First-principles data

Ag2CuNbS3Te in Cm, monoclinic, 67% unlike-species pairs, Cm ordering; PET-MAD-S 1.6 (machine-learned potential); volume 26.6 A^3/atom
Mg2O4Pt in Cmmm, orthorhombic; MACE-MPA-0 (machine-learned potential) (remark: without LO-TO splitting); top zone-centre optical mode 558 cm^-1
α-NO2; DD-r2SCANH; theoretical bandgap energy 6.58 eV
HgPb3S2Se2 in R3m, rhombohedral; r2SCAN0; theoretical bandgap energy 2.06 eV